freestanding (101)-oriented tetragonal ZrO2 (P42/nmc) thin film with a thickness of 6 cation layers, indexed on a 3.6 × 3.6 × 5.2 Å cell, clean surfaces, 1 Hf substituting for Zr per 45 Å² cell, dopants in the subsurface cation layer by r2SCAN on r2SCAN+rVV10 geometries (remark: not checked against measurements) => solution energy (taking up monoclinic HfO2 and giving off monoclinic ZrO2) 0.061 eV per Hf, E_vac offset change vs. undoped film (dopant-side face − far face) 0.01 eV